Calculated properties

formula; symmetry; system; method; remark; result
orthorhombic barium indium phosphide (Ba2InP2); Cmc21; -; DFT (PBEsol); doubtful; density of electronic states g(E) within roughly 0.2 eV on either side of the Fermi level 0.322 states/eV per atom
PtPdHgIn; Pmmm; at 16 GPa; WC; -; "density of electronic states g(E) within roughly 0.2 eV on either side of the Fermi level 0.409 states/eV per atom; average band velocity magnitude at EF 6.968 10⁵ m/s"
Ru2Co2Ag; I4mm; on the lattice of Ru2Co2Cu; rVV10; -; "density of electronic states g(E) within roughly 0.2 eV on either side of the Fermi level 1.228 states/eV per atom; spin polarization P close to the Fermi level 3.99 %; maximum spin magnetic moment on a single atom 0.506 Bohr magnetons"
cubic VPd3 intermetallic; Pm-3m; under uniaxial strain of +4.5% in the [001] direction; BEEF-vdW; -; "density of electronic states g(E) within roughly 0.2 eV on either side of the Fermi level 1.273 states/eV per atom; average band velocity magnitude at EF 2.163 10⁵ m/s; spin polarization P close to the Fermi level 80.00 %; maximum spin magnetic moment on a single atom 1.560 Bohr magnetons; energy relative to the unstrained structure 12.49 meV atom⁻¹; longitudinal stress in uniaxial tension (+) or compression (−) 5.997 GPa"